Simulation summary

Task: estimate the r²SCAN+rVV10 result for the etch step (*Si)3Si• + Br2(g) → (*Si)3SiBr + Br(g) (the dangling bond taking Br from Br2) on Si(111):H (1 H per top Si) (lateral cell size: 1.15 nm²) (remark: its k-points omit Γ, so the gap may be too wide).
Answer: computed initial thin-slab band gap including surface states 1.10 eV and computed gap between the highest occupied and lowest unoccupied levels of the thin slab, surface states included, after the step and loss of any gaseous product 1.43 eV

Task: estimate the r²SCAN+rVV10 result for the etch step (*O)2SiF2 + HF(g) + NH3(g) → (*O)SiF3 + *OH + NH3(g) (HF breaking the Si-O back bond, with NH3 as the proton's relay; once the site has reacted with 1 HF) on α-cristobalite SiO2(101) surface with a coverage of 4.9 F/nm² (lateral cell size: 1.63 nm²) (remark: the saddle covers only a later part of the step).
Answer: computed band gap of the thin slab at the transition state, including surface states 6.71 eV